Simulation summary

intermediate in the aqueous cleavage of the Si-N bond of Si(OH)2-NH in the ring Si(OH)2NH(SiH2NH) (a cluster model of silicon nitride) by OH⁻, 3 further explicit waters, etchant at 1 mol/L, associative path; at this point: adduct
functional: ωB97M-V/SMD//B3LYP-D4
bond order (Wiberg) of the Si–N linkage to the departing fragment: 0.51
q_IAO(central Si): 1.77 e
charge of the departing N atom in the intrinsic atomic orbital basis: -1.18 e

MoO2Cl2(AsH3)(g) dissociating to MoO2Cl2(g) and AsH3(g)
functional: B2GP-PLYP-D3(BJ)//ωB97X-D3(BJ)
remark: not checked against measurements
bond dissociation energy (BDE) at 0 K: 0.22 eV

O2_i molecule in a-In-Ga-Zn-O at an In:Ga:Zn atomic ratio of 2:3:1, site by a void, relaxed structure for q = 0: triplet O2, zero metal coordination on each O
functional: DD-PBE0
remark: a learned potential made the glass; not checked against measurements, and a related check on crystals missed; one site in one model
(2-/0) level's depth below the conduction band minimum: 0.82 eV
(-/0) level's depth below the conduction band minimum: 0.83 eV
(2-/-) level's depth below the conduction band minimum: 0.82 eV

alpha-quartz SiO2 [P3221], interstitial Si, charge +1, spin 1/2, about C1 symmetry, nucleus: O with 3 Si at 1.74 to 1.85 Å, 1.85 Å from the atom with the most spin
functional: PBEsol on HSE06 geometries
remark: the state is in doubt
a_iso(¹⁷O): -33.0 MHz
¹⁷O anisotropic HFCC A_aniso (A∥ = A_iso + 2A_aniso): -3.99 MHz
CQ(¹⁷O): 5.56 MHz
spin-up minus spin-down electron count in the atom's Voronoi cell: 0.033 electrons

Al [Fm-3m], N_i-S_Al defect pair (S off-center), 108-site cell, pair separation 4.54 Å, no common host neighbours, N with 4 and S with 3 Al neighbours
functional: PBEsol on rescaled r²SCAN geometries
remark: not checked against measurements; takes r2SCAN's k-mesh correction, which is too large for this functional; may include binding to the vacancy beside S; may not be converged with the k-mesh
Eb (positive if bound): 0.104 eV

InP [F-43m], slip by 1/6[11-2] on (111), in the glide set, with 10×10²⁰ free holes per cm³
functional: PBEsol on r²SCAN geometries
remark: not checked against measurements
γ_usf with in-plane atomic positions held fixed and relaxation along the plane normal: 929 mJ/m²
generalized stacking fault energy (GSFE) at the end of the slip path, relaxed only normal to the fault plane: 18.2 mJ/m²

clean (110) surface of tungsten, reaction Mo(NMe2)4 → Mo(NMe2)3* + NMe2* (Mo(NMe2)4 = tetrakis(dimethylamido)molybdenum), 10 Pa gas pressure, 1.13 nm² cell
functional: transition-state theory on rev-vdW-DF2//r²SCAN+rVV10
remark: this method missed its lab check on sticking probabilities; a higher saddle may lie on the way; a lower, reacted state exists; other bonds change too; the adsorbed molecule has a nearly broken bond
log10 of the site-normalized net reaction rate in s⁻¹ at 150 °C, with competing channels neglected: 4.2
log10 of the site-normalized net reaction rate in s⁻¹ at 250 °C, with competing channels neglected: 4.1
log10 of the site-normalized net reaction rate in s⁻¹ at 350 °C, with competing channels neglected: 4.1
log10 of the site-normalized net reaction rate in s⁻¹ at 450 °C, with competing channels neglected: 4.1

electron attachment to an isolated NiPr2 molecule with dissociation into neutral CH3CHNCH(CH3)2 and the CH3⁻ anion, parent molecule: diisopropylaminyl radical
functional: r²SCAN-D4//ωB97X-D3(BJ)
remark: not checked against measurements
minimum energy thermochemically required for the reaction at 0 K: 0.92 eV

ion-pair dissociation of gaseous PBr into P⁺ and Br⁻ by electron impact
functional: ωB97M-V//ωB97X-D3(BJ)
remark: not checked against measurements
minimum energy thermochemically required for the reaction at 0 K: 9.77 eV

amorphous In-Zn oxide (In:Zn = 5:1), O atom (bonded to 4 In; 2.95 Å from the defect) at an O vacancy holding one H (charge +1; as H on metal; the missing O was bonded to 4 In and 1 Zn; nearest metals Zn at 1.9 Å, In at 2.4 Å, In at 2.6 Å, In at 2.8 Å and In at 2.8 Å)
functional: r²SCAN
remark: such values missed their lab check; a learned potential made the glass
C_Q(¹⁷O): -1.70 MHz
quadrupolar asymmetry: 0.81

an isolated pair of neutral Ru and Sb atoms, lowest electronic state found, head-on collision, by centre-of-mass energy
functional: scalar-relativistic r²SCAN
remark: not checked against measurements
r_min(E = 1000 eV): 0.709 angstrom
r_min(E = 3000 eV): 0.511 angstrom

wurtzite GaN [P63mc], Os on Ga's site, net spin 2 μB at charge +3 and 1 μB at charge +2
functional: HISS
remark: such barriers missed their lab check, and real ones can be far lower
hole capture barrier Eb (classical, CCD, initial charge state q = +2): 0.00 eV
non-radiative hole-capture barrier by Marcus theory, starting from charge state +2: 0.00 eV

Ti(NH)I3*-to-Ti(HI)NI2* step over the N/Ti-terminated TiN(100) facet
functional: harmonic transition-state theory on optB88-vdW//rev-vdW-DF2
remark: the same calculation in rev-vdW-DF2 missed its lab check on barriers
log10 kf(200 °C) in s⁻¹: -12.2
log10 kf(300 °C) in s⁻¹: -7.7
log10 kf(400 °C) in s⁻¹: -4.5

amorphous WO3 with an OH density of 4.1 nm⁻², as a model of native W oxide, reaction O-H* + MoOF4 → O-MoOF3* + HF, 1.46 nm² surface unit cell
functional: optB88-vdW//r²SCAN+rVV10
remark: r2SCAN+rVV10 missed its lab check on barriers; an unconfirmed saddle; one patch of a glass that a learned potential made
activation barrier relative to the adsorbed state: 0.35 eV
transition-state energy relative to the separated reactants: -0.64 eV

C [Fd-3m], Al on C's site, charge 0, spin 1/2, about C3v symmetry, nucleus: C with 4 C at 1.53 to 1.55 Å, 2.34 Å from the atom with the most spin, mean of 3 alike
functional: r²SCAN on HSE06 geometries
spin-up minus spin-down electron count in the atom's Voronoi cell: 0.038 electrons

pristine tantalum (110) substrate, reacted EtSH (split into C2H5S (on Ta) and H (on Ta)), adsorbate coverage of 0.81 per nm²
functional: r²SCAN on r²SCAN+rVV10 geometries
remark: other products may be lower
work function of the adsorbate-covered surface: 4.18 eV

a-Ta2O5 with an OH site density of 4.7 sites/nm², reaction O-H* + Ru(tmm)(CO)3 → O-Ru(CO)3(tmm·H)* (Ru(tmm)(CO)3 = tricarbonyl(trimethylenemethane)ruthenium) at a full inhibitor layer of acetylacetone (enol) (bound by Hacac + OH* → C5H7O2* + H2O; 3.1 per nm²), 10 Pa gas pressure, 1.27 nm² cell
functional: transition-state theory on optB88-vdW//r²SCAN+rVV10
remark: not checked against measurements; one patch of a glass that a learned potential made; the product can fall back, so it assumes a further step that takes 1 s; the slab has a lower form; with estimated vibrations
log10 of the site-normalized net reaction rate in s⁻¹ at 150 °C, with competing channels neglected: -13.6
log10 of the site-normalized net reaction rate in s⁻¹ at 250 °C, with competing channels neglected: -13.7
log10 of the site-normalized net reaction rate in s⁻¹ at 350 °C, with competing channels neglected: -13.8

F-covered amorphous HfO2 (6.7 F atoms/nm²), reaction Hf* + 4 F* + 4 CH3OH(g) → Hf vacancy + Hf(OCH3)4(g) + 4 HF(g) at a top Hf atom (originally bonded to 5 F and 1 O), surface unit cell of 1.19 nm²
functional: RPBE//r²SCAN+rVV10
remark: r2SCAN+rVV10 missed its lab check on which materials etch; one patch of a glass that a learned potential made; the surface is metastable, as it has a lower form
net reaction energy per atom removed: 3.62 eV

a-Si3N4 slab terminated by NH2 (4.3 nm⁻²) and NH (4.3 nm⁻²), reaction Ru(tmm)(CO)3 → Ru(tmm)(CO)2* + CO (Ru(tmm)(CO)3 = tricarbonyl(trimethylenemethane)ruthenium) at a full inhibitor layer of butyltrihydroxysilane (bound by Si(nBu)(OH)3 + NH2* → SiC4H11O3* + NH3; 3.4 per nm²), 1.16 nm² surface unit cell
functional: r²SCAN+rVV10
remark: not checked against measurements; from a constrained structure, not a true saddle; its edge-sharing tetrahedra may be unusually reactive; one patch of a glass that a learned potential made; the slab has a lower form
transition-state energy relative to the separated reactants: 3.89 eV
activation barrier relative to the adsorbed state: 4.43 eV
transition-state energy difference between the inhibited and uninhibited surfaces (inhibited − uninhibited, each at its best site): 2.97 eV

gaseous SnMe(OH), name: hydroxo(methyl)tin
functional: PBE0-D3(BJ)//ωB97X-D3(BJ)
remark: not checked against measurements
vertical ionisation energy (VIE): 8.38 eV
adiabatic ionisation energy: 8.12 eV
EA_v: 0.51 eV
adiabatic electron affinity EA_ad: 0.65 eV
anion vertical electron detachment energy (VEDE): 0.72 eV

(Zn, O)-codoped zb-GaN (Zn on 4.17% of cation sites, O on 4.17% of anion sites), fully relaxed, single Ga46Zn2N46O2 SQS
functional: HSE06 on r²SCAN+rVV10 geometries
remark: not checked against measurements
total energy relative to the wurtzite structure: 18.6 meV per formula unit

Ni2HfSb [P63/mmc], relaxed using the r2SCAN functional
functional: LAK + Boltzmann transport with a constant mean free path
remark: the same calculation in r2SCAN missed its lab check; so anisotropic that a polycrystal's value can lie far from the mean
apparent charge-carrier density from the modulus of the mean Hall constant at 295 K: 1.73 ×10²² cm⁻³
carrier Hall mobility normalised to a mean free path of 1 nm at 295 K: 2.32 cm2/V·s

CHC/Ru(10-11), 0.93 nm² surface supercell
functional: RPBE//rev-vdW-DF2
adsorbate formation energy averaged over the layer, 7.6 nm⁻², with chemical potentials set by CH4(g) and H2(g): 2.74 eV
adsorbate formation energy averaged over the layer, 8.6 nm⁻², with chemical potentials set by CH4(g) and H2(g): 3.12 eV
adsorbate formation energy averaged over the layer, 9.7 nm⁻², with chemical potentials set by CH4(g) and H2(g): 3.37 eV

Ni_S in free-standing monolayer 2H-WS2
functional: rev-vdW-DF2
remark: a lower bound, as the guest's own compounds aren't counted; not checked against measurements
formation energy at q = 0 under tungsten-rich conditions with face-centered cubic nickel as the Ni source: 2.14 eV
formation energy at q = 0 under sulfur-rich conditions with face-centered cubic nickel as the Ni source: 3.39 eV

gas-phase dissociation GeF4(py)⁺ (in loosely held pieces) → GeF3(py) + F⁺, py: pyridine
functional: ωB97M-V//ωB97X-D3(BJ)
remark: not checked against measurements
reaction energy for dissociation at 0 K: 12.98 eV

Si(GeH3)(SiH3)(OH)-H + H2O (aqueous Si-H cleavage, SiGe cluster model), in neat water with 3 additional explicit waters, direct route without adduct formation
functional: PBE0-D3(BJ)/SMD//B3LYP-D4
remark: this method missed its lab check; the change with temperature is unreliable
decadic logarithm of the Eyring–Polanyi rate per bond in s⁻¹ at 80 °C in neat water: -2.9
decadic logarithm of the Eyring–Polanyi rate per bond in s⁻¹ at 160 °C in neat water: -1.5

Mo(110) with one threefold-site O atom per two top-layer Mo atoms (2×1 periodicity), Xe atom (no bond to the surface) of reacted XeF2 (split into Xe (with no bond to the surface) and 2 × F (on Mo)), adsorbate coverage of 0.89 per nm²
functional: r²SCAN+rVV10
remark: other products may be lower
vertical offset Δz from the highest non-H atom of the pre-adsorption surface: 2.5 angstrom

Co [P63/mmc], cleavage through a sheet of interstitial H in the (0001) plane, 38.25 H per nm² or 2 per primitive cell of the plane, neutral cell, cut between atomic planes 1.98 Å apart
functional: RPBE on rescaled PBEsol geometries
remark: not checked against measurements
ideal work of separation to form two relaxed surfaces: 0.361 J/m^2

wurtzite AlN [P63mc], Ge replacing Al, q = -1
functional: GGA-PBEsol
on-site spring constant k_min of germanium in the most compliant direction: 11.2 eV/Å²
on-site IFC of Ge (intermediate axis): 11.2 eV/Å²
on-site spring constant k_max of germanium in the direction of greatest stiffness: 14.8 eV/Å²

monoclinic Ga2O3, Te replacing O, O site with 3 Ga ligands, mean bond length 1.91 Å, net spin moment 1 μB when the charge is +3 and 0 μB when it is +2
functional: r²SCAN
remark: one charge is never the lowest (negative U)
mass-weighted atomic displacement between the relaxed +3 and +2 charge states: 4.17 amu^½ Å
largest atomic displacement between the +3 and +2 charge states: 0.33 angstrom

indium zinc oxide (amorphous, 1 In per 3 Zn), O atom (bonded to 2 In and 2 Zn; 2.60 Å from the defect) at interstitial H (charge -1; as H on metal; nearest metals In at 2.0 Å, In at 2.1 Å, Zn at 2.4 Å, Zn at 2.6 Å and Zn at 2.7 Å)
functional: HSE06 on r²SCAN geometries
remark: such values missed their lab check; a learned potential made the glass; usually not the lowest form at this charge
C_Q(¹⁷O): 1.70 MHz

wurtzite Al0.67Sc0.33N(0001) film sandwiched between two Pt(111) electrodes under short-circuit boundary conditions, 8 cation planes thick, ordered alloy with zigzag chains of the rarer cation, fcc Pt strained to fit the film, abrupt single-domain model, with 1/3 N removed and 1/3 O added for each outermost cation at its top interface, polarized away from the top interface, planes counted from the interface that the polarization points away from
functional: r²SCAN+rVV10
remark: not checked against measurements
Bader charge averaged over the cations in cation plane 1: 2.25 e
Bader charge averaged over the cations in cation plane 2: 2.23 e
Bader charge averaged over the cations in cation plane 3: 2.22 e
Bader charge averaged over the cations in cation plane 4: 2.23 e
Bader charge averaged over the cations in cation plane 5: 2.23 e
Bader charge averaged over the cations in cation plane 6: 2.23 e